Simulation summary

* LiSr3Ru2O9 (space group P-3): HSEsol mean density of states in a window of roughly ±0.4 eV centred on EF 0.411 states/eV per atom
* tetragonal CaPt2B2C (space group No. 139), neutral carbon-on-boron antisite defect (CB), simulation box of 30 atoms: DFT (r2SCAN) mean density of states in a window of roughly ±0.4 eV centred on EF 0.170 states/eV per atom
* Ti5Al2C3 MAX phase, chromium substitutional on aluminum (CrAl), 1-in-8 replacement: r²SCAN+rVV10 mean density of states in a window of roughly ±0.4 eV centred on EF 0.395 states/eV per atom, near-EF spin polarization 1.58 %, total magnetic moment per cell 3.771 μ_B, maximum atom-resolved spin moment 3.722 μ_B
* AgInSe2 (space group R-3m), Sc substituting for In, 1 in 7: DFT-PBEsol mean density of states in a window of roughly ±0.4 eV centred on EF 0.325 states/eV per atom
* monoclinic HfW2TiSi4 (space group No. 6), aluminum substitutional on silicon (AlSi) (site 1 of 4), 1-in-16 replacement: DFT (r2SCAN) mean density of states in a window of roughly ±0.4 eV centred on EF 0.466 states/eV per atom
* trigonal TaPt2SSe5 (space group No. 156): DFT (LDA) mean density of states in a window of roughly ±0.4 eV centred on EF 0.284 states/eV per atom
* SrMgPd2Ga (space group I-4m2), neutral Pd-on-Ga antisite, 25-atom cell: hybrid DFT (HSE06) mean density of states in a window of roughly ±0.4 eV centred on EF 0.351 states/eV per atom
* orthorhombic TiNbO4 (space group No. 51): r²SCAN+D3(BJ) mean density of states in a window of roughly ±0.4 eV centred on EF 0.331 states/eV per atom, near-EF spin polarization 73.08 %, maximum atom-resolved spin moment 0.323 μ_B
* trigonal K3ScTa2O9 (space group No. 164), tungsten substitutional on tantalum (WTa), 1-in-6 replacement: HISS mean density of states in a window of roughly ±0.4 eV centred on EF 0.411 states/eV per atom
* monoclinic TiWSi4 (space group No. 12): DFT-PBEsol mean density of states in a window of roughly ±0.4 eV centred on EF 0.448 states/eV per atom
* orthorhombic LaCe5CoSn2 (space group No. 38): DFT-PBEsol mean density of states in a window of roughly ±0.4 eV centred on EF 3.540 states/eV per atom, near-EF spin polarization 9.12 %, maximum atom-resolved spin moment 0.310 μ_B
* hexagonal Nb4GeC2Sb (space group No. 187), neutral native antimony interstitial (Sb_i), simulation box of 32 atoms: hybrid DFT (HSE06) mean density of states in a window of roughly ±0.4 eV centred on EF 0.386 states/eV per atom
* A15 Nb3Si, chromium substitutional on silicon (CrSi), 1-in-8 replacement: HSEsol mean density of states in a window of roughly ±0.4 eV centred on EF 0.751 states/eV per atom
* Mg8Ag8Zn15Ga (space group I-4m2): mBEEF mean density of states in a window of roughly ±0.4 eV centred on EF 0.264 states/eV per atom
* ScPt7 (space group Fm-3m), neutral O interstitial, 32-atom cell: DFT (r2SCAN) mean density of states in a window of roughly ±0.4 eV centred on EF 0.856 states/eV per atom
* monoclinic Zr3Pd4Ge2Si2 (space group No. 12): DFT-PBEsol mean density of states in a window of roughly ±0.4 eV centred on EF 0.372 states/eV per atom
* SrAg8Ga4 (space group C2/m), neutral Ag vacancy (10-fold site), 26-atom cell: HSE12s mean density of states in a window of roughly ±0.4 eV centred on EF 0.278 states/eV per atom
* Mg6Ag2Ga (space group P-3m1), neutral Mg vacancy (next to 3 Ag, 1 Ga and 10 Mg), 36-atom cell: hybrid DFT (HSE06) mean density of states in a window of roughly ±0.4 eV centred on EF 0.266 states/eV per atom
* tetragonal PtPd4InGe (space group No. 123): SCAN mean density of states in a window of roughly ±0.4 eV centred on EF 0.474 states/eV per atom
* hexagonal ZrCu5 (space group No. 191), neutral copper vacancy (VCu) (8-fold site), simulation box of 36 atoms: WC mean density of states in a window of roughly ±0.4 eV centred on EF 0.651 states/eV per atom
* L12 Ni3Ge, gold substitutional on nickel (AuNi), 16.7% Au-doped: DFT (r2SCAN) mean density of states in a window of roughly ±0.4 eV centred on EF 0.560 states/eV per atom
* La8Bi3Te4Se (space group R-3m): HSEsol mean density of states in a window of roughly ±0.4 eV centred on EF 0.435 states/eV per atom
* monoclinic ScZrCoGe2 (space group No. 12), titanium substitutional on scandium (TiSc), 16.7% Ti-doped: DFT (r2SCAN) mean density of states in a window of roughly ±0.4 eV centred on EF 0.571 states/eV per atom
* epsilon-Co3N, arsenic substitutional on nitrogen (AsN), 25% As-doped: DFT-PBEsol mean density of states in a window of roughly ±0.4 eV centred on EF 1.257 states/eV per atom, near-EF spin polarization -44.95 %, total magnetic moment per cell 10.78 μ_B, maximum atom-resolved spin moment 1.283 μ_B